First-principles data

## anti-CdI2-type Ti2O
GFN1-xTB (tight binding) results
lowest optical phonon at the zone centre (negative if imaginary): 156.7 cm⁻¹

## Ge6SSe4Te in #156
MVS results
theoretical smallest direct gap: 0.438 eV

## NaBrCl2 in #194
r2SCAN results
mean electron effective mass: 0.66 m_e

## Sr2HfPtO6 in C2/m, +1.5% biaxial strain in the (001) plane
PBEsol results
remark: without LO-TO splitting
highest zone-center phonon frequency: 789 cm-1